The 10 O atoms (those within 4 Å of the defect) at an O vacancy (charge 0; the missing O was bonded to 1 In, 1 Ga and 1 Zn; nearest metals Zn at 1.7 Å, In at 1.7 Å, Ga at 2.8 Å, In at 3.1 Å and Ga at 3.3 Å) in amorphous InGaZnO4 of low density (5.24 g/cm³) was studied in r2SCAN (remark: not checked against measurements; a learned potential made the glass), where its average initial-state O 1s BE shift vs. the same atoms in the defect-free cell equals -0.03 eV.